Simulation summary

Task: estimate the HSE result for a Ge substitutional next to an O substitutional (Ge$_\text{C}$–O$_\text{C}$) in cubic carbon (#227) (charge +1, spin 1/2, about Cs symmetry, nucleus: C with 4 C at 1.53 to 1.55 Å, 2.33 Å from the atom with the most spin).
Answer: ¹³C Fermi contact term a 29.1 MHz, dipolar part of the ¹³C hyperfine interaction, (A∥ − A$_{iso}$)/2 3.66 MHz, N↑ − N↓ in the atom's Voronoi cell 0.030 electrons, N$_{s}$↑ − N$_{s}$↓ in the atom's PAW sphere 0.004 electrons and integrated p spin density inside the atomic PAW sphere 0.017 electrons

Q: What does optB88-vdW on rev-vdW-DF2 geometries give for an ordered monolayer of the aminosilane C8H21NSi (O-H* + R-SiMe2(NMe2) → O-SiMe2R* + HNMe2, R = butyl) on 4H-SiC(0001), with one OH on each top Si atom (surface density 2.04 molecules per nm², 1 in each cell) (remark: not checked against measurements; on the hexagonally stacked one of this polytype's two terraces)?
A: The average reaction energy per adsorbate (uncoated surface and gas as reference, negative = favourable) is -0.78 eV.

Task: estimate the HSE result for a P vacancy near the interface of pseudomorphic In0.5Ga0.5P on GaAs(001) (0.7 Å into the In0.5Ga0.5P from interface 1, at a site bonded to 3 Ga + 1 In) (remark: one site in one model).
Answer: spin-only total magnetic moment of the supercell, charge state 0 1 Bohr magnetons, shortest interatomic distance across the vacant site, Ga-In, for charge state q = 0 3.02 Å and peak single-atom spin from Hirshfeld population analysis, on Ga, in the 0 charge state 0.25 Bohr magnetons

Q: What does PBEsol on r2SCAN geometries give for a Rh dopant on an Al site (Rh$_\text{Al}$) in trigonal Ni$_{2}$Al$_{3}$ (#164) (most favorable crystallographically distinct site, rich conditions limited only by the pure elements or spontaneous vacancies, no other intermetallics or compounds included) (remark: not checked against measurements)?
A: The Rh impurity formation energy in the Ni-rich limit, referenced to bulk Rh is 0.15 eV and the Rh impurity formation energy in the Al-rich limit, referenced to bulk Rh is 1.19 eV.

Q: What does r2SCAN+rVV10//rev-vdW-DF2 give for CO adsorbed on the Al-terminated NiAl(100) surface (remark: the same calculation in rev-vdW-DF2 missed its lab check)?
A: The adsorbate binding energy (negative = attractive) is -2.04 eV and the energy of formation from CH$_{4}$(g), H$_{2}$O(g) and H$_{2}$(g) is 1.03 eV.

Q: What does r2SCAN+rVV10 give for a surface Hf atom (bonded to 6 O, and to N of the adsorbate; 1.5 Å below the adsorbate-free surface's top heavy atom) beside reacted Al(NMe2)3 (turned into C6H19AlN3 (with H from the slab, on Hf and O)) on amorphous HfO$_{2}$ with 6.7 OH groups/nm² (surface concentration Γ = 0.84 nm⁻²) (remark: one small patch, and a learned potential made the glass; other products may be lower)?
A: The d$_{min}$(Hf–O) is 2.02 Å, the Hf-O bond length (max) is 2.24 Å and the interatomic distance of the Hf-N bond (substrate to adsorbate) is 2.52 Å.

Task: estimate the r2SCAN with semicore states result for an O atom (bonded to 2 In and 1 Ga at 1.85 to 2.11 Å) in amorphous In-Ga-Zn oxide (In:Ga:Zn = 10:1:1) (defect-free, quenched sample 7) (remark: such values missed their lab check; a learned potential made the glass).
Answer: C_Q(¹⁷O) 4.71 MHz

Task: estimate the ωB97M-V/SMD//B3LYP-D4 result for Si nitride Si-N bond cleavage by OH⁻ (SiF$_{3}$-NHSiH$_{3}$ cluster, aqueous phase) (associative pathway, second alternative to the lowest one located, 6 additional explicit waters, etchant concentration 1 mol/L) (remark: this method missed its lab check; ωB97M-V's Si-N barriers are far below those from measured etch rates).
Answer: activation free energy at 25 °C (largest rise from the reactants or any earlier minimum) 65.4 kJ/mol

Task: estimate the DD-r2SCAN result for a C dopant on an O site (C$_\text{O}$) in cubic magnesium oxide (#225) (μ$_{tot}$(q = -1) = 1 μB, μ$_{tot}$(q = -2) = 0 μB) (remark: such values missed their lab check).
Answer: ħω_eff, charge state q = -1, along the -1/-2 configuration coordinate 66 meV, E$_{rel}$ (q = -2, from the q = -1 geometry) 1.20 eV, Huang-Rhys parameter for charge state -2, from the relaxed geometry of charge state -1 16, ħω_eff, charge state q = -2, along the -1/-2 configuration coordinate 67 meV and photoluminescence linewidth at 0 K for recombination of a conduction-band electron with the defect in charge state -1 0.70 eV

Task: estimate the PBE0-D3(BJ)/SMD//B3LYP-D4 result for F⁻ attack on the germanium model cluster Ge(GeH$_{3}$)(OH)$_{2}$-GeH$_{3}$ with Ge–Ge bond rupture in aqueous solution (microsolvated by 6 extra waters, 1 mol/L etchant, associative route) (remark: this method missed its lab check).
Answer: relative Gibbs energy of the pre-reactive complex (25 °C, separated reactants as zero) 4.6 kJ/mol, Gibbs energy of activation Δ‡G for TS1 measured from the isolated reactants (formation of the Ge-F bond, 25 °C) 39.8 kJ/mol, Gibbs energy change from the separated reactants to the first intermediate (adduct) at 25 °C 36.9 kJ/mol, G$_{rel}$ of the second TS (Ge–Ge bond rupture, 25 °C, zero at the isolated reactants) 103.9 kJ/mol, second-intermediate free energy referenced to the free reactants (bond broken, entering group bonded to the centre, 25 °C) 90.1 kJ/mol and ΔG(separated reactants → H-transfer TS3) at 25 °C 101.7 kJ/mol

Task: estimate the RPBE on r2SCAN geometries result for a vanadium dopant on a Ni site in cubic trinickel silicide (#221) (element-rich limits at μ$_{i}$ = μ$_{i}$(pure element) or where a vacancy formation energy reaches zero, other compounds neglected) (remark: not checked against measurements).
Answer: V impurity formation energy in the Ni-rich limit, referenced to bulk V 0.51 eV and V impurity formation energy in the Si-rich limit, referenced to bulk V -0.05 eV

Q: What does PBEsol on r2SCAN geometries give for Cr dissolved in hexagonal tungsten carbide (#187) (element-rich limits at μ$_{i}$ = μ$_{i}$(pure element) or where a vacancy formation energy reaches zero, other compounds neglected) (remark: not checked against measurements)?
A: The equilibrium activation energy for diffusion by the interstitial mechanism, relative to its most stable site (W-rich limit) is 9.42 eV and the equilibrium activation energy for diffusion by the interstitial mechanism, relative to its most stable site (C-rich limit) is 9.92 eV.

Task: estimate the DD-RSH-CAM result for a W dopant on an Al site (W$_\text{Al}$) in rhombohedral lanthanum aluminate.
Answer: emission linewidth at 300 K for hole capture by the +2 charge state 0.77 eV

Task: estimate the LAK on r2SCAN geometries result for an In atom (bonded to 5 O; to 6 O without the defect; 2.49 Å from the defect) at an O vacancy (charge 0; the missing O was bonded to 3 In and 1 Zn; nearest metals In at 2.0 Å, In at 2.2 Å, In at 2.5 Å, Zn at 3.3 Å and In at 3.5 Å) in amorphous In-Zn-O with In:Zn = 5:1 (remark: such values missed their lab check, which had only other elements; a learned potential made the glass; it may ionize in a larger cell).
Answer: C_Q (e²qQ/h) of ¹¹⁵In -268 MHz

Task: estimate the PBEsol on HSE06 geometries result for a Bi dopant on a Si site (Bi$_\text{Si}$) in sinoite (disilicon dinitride oxide) (charge 0, spin 1/2, about C1 symmetry, nucleus: O with 1 Si at 1.63 Å and 1 Bi at 2.10 Å, with the most spin).
Answer: ¹⁷O A$_{iso}$ -65.5 MHz, anisotropic ¹⁷O hyperfine coupling constant b (A∥ = a + 2b) -46.3 MHz and N↑ − N↓ in the atom's Voronoi cell 0.271 electrons

Q: What does r²SCAN give for the defect formed when C substituted on the Ca site rearranges in rhombohedral calcium disilicide (#166) (remark: a host atom left its site as it relaxed)?
A: The point-defect relaxation volume from a 192-site supercell calculation is -5.0 Å3, the distance from the point-defect atom to the closest silicon atom is 1.76 Å, the displacement of the C defect atom from its original site is 1.84 Å and the net atomic charge of the C defect atom from Bader analysis is -2.48 e.